Relaxed structures from a DFT study of HfCpCl adsorbed on Si-terminated HfSi(210) (axes b < c < a)

They can include metastable forms and reference structures, such as a clean host or a free molecule. Learned potentials proposed many of the starting structures, and made any amorphous part.

A slab (C5ClH5Hf25Si24), relaxed in rev-vdW-DF2 with the first 20 atoms held:
60
Lattice="11.48 0 0 -4.7718 9.3161 0 0 0 25" pbc="T T F"
Si 0.788 1.233 6
Si 4.815 4.577 6
Si -1.598 5.891 6
Si 2.429 9.235 6
Hf 9.566 1.217 6.156
Hf 3.223 2.393 6.156
Hf 7.18 5.875 6.156
Hf 0.837 7.051 6.156
Hf 6.514 2.595 6.669
Hf 0.172 3.771 6.669
Hf 4.129 7.253 6.669
Hf -2.214 8.428 6.669
Si 4.923 0.411 6.825
Si 8.95 3.754 6.825
Si 2.537 5.069 6.825
Si 6.564 8.412 6.825
Si 2.329 3.303 8.543
Si 7.395 4.618 8.543
Si -0.057 7.961 8.543
Si 5.009 9.276 8.543
Hf 0.72 1.126 8.749
Hf -1.628 5.751 8.734
Hf 4.687 4.603 8.752
Hf 2.299 9.262 8.753
Hf 4.037 1.349 9.241
Hf 9.188 2.485 9.237
Hf 1.641 5.988 9.249
Hf 6.782 7.155 9.241
Si 6.461 2.516 9.341
Si -2.317 8.455 9.344
Si 0.084 3.757 9.398
Si 4.061 7.171 9.353
Si -2.572 6.72 11.044
Hf 2.257 3.314 11.195
Hf 7.385 4.508 11.202
Hf -0.181 7.943 11.218
Hf 4.989 9.165 11.196
Si 4.967 3.314 11.336
Si 2.555 7.961 11.347
Si -0.137 2.068 11.374
Hf 6.747 1.23 11.605
Hf 4.332 5.877 11.61
Hf 1.606 0.059 11.736
Hf -0.838 4.795 11.707
Si 4.036 1.183 12.032
Si 9.046 2.488 12.018
Si 1.631 5.816 12.049
Si 6.658 7.139 12.113
Hf -2.436 6.925 13.613
H -0.651 4.154 13.978
Cl -3.045 9.222 14.341
H 8.178 3.992 14.514
C -1.266 4.935 14.469
C 8.846 4.773 14.868
H 0.287 6.411 15.125
C -0.734 6.045 15.2
C -2.95 5.802 15.783
C -1.772 6.584 15.995
H 7.559 5.972 16.243
H -1.696 7.458 16.637

A slab (C5ClH5Hf25Si24), relaxed in rev-vdW-DF2 with the first 20 atoms held:
60
Lattice="11.48 0 0 -4.7718 9.3161 0 0 0 25" pbc="T T F"
Si 0.788 1.233 6
Si 4.815 4.577 6
Si -1.598 5.891 6
Si 2.429 9.235 6
Hf 9.566 1.217 6.156
Hf 3.223 2.393 6.156
Hf 7.18 5.875 6.156
Hf 0.837 7.051 6.156
Hf 6.514 2.595 6.669
Hf 0.172 3.771 6.669
Hf 4.129 7.253 6.669
Hf -2.214 8.428 6.669
Si 4.923 0.411 6.825
Si 8.95 3.754 6.825
Si 2.537 5.069 6.825
Si 6.564 8.412 6.825
Si 2.329 3.303 8.543
Si 7.395 4.618 8.543
Si -0.057 7.961 8.543
Si 5.009 9.276 8.543
Hf -1.625 5.749 8.731
Hf 2.297 9.269 8.748
Hf 0.722 1.123 8.766
Hf 4.684 4.607 8.752
Hf 4.035 1.348 9.243
Hf 9.182 2.482 9.235
Hf 1.639 5.992 9.246
Hf 6.786 7.152 9.247
Si 6.453 2.524 9.341
Si -2.317 8.445 9.335
Si 0.079 3.758 9.409
Si 4.061 7.177 9.353
Si -2.549 6.692 11.057
Hf 2.244 3.337 11.197
Hf 7.372 4.508 11.189
Hf -0.187 7.979 11.222
Hf 4.982 9.179 11.193
Si 4.957 3.332 11.343
Si 2.548 7.976 11.336
Si -0.144 2.077 11.396
Hf 6.732 1.238 11.606
Hf 4.327 5.895 11.619
Hf 1.609 0.058 11.677
Hf -0.845 4.786 11.782
Si 4.014 1.216 12.028
Si 9.028 2.49 12.025
Si 1.619 5.846 12.051
Si 6.66 7.167 12.114
Hf -2.508 7.072 13.647
H 1.492 0.919 13.939
Cl -1.301 4.998 14.334
C -3.056 9.295 14.482
H 3.929 0.149 14.835
H 6.382 8.455 14.882
C -4.03 8.434 15.083
C -1.781 8.966 15.06
C -1.97 7.887 15.949
C -3.358 7.548 15.954
H 7.663 6.747 16.532
H -1.19 7.378 16.51
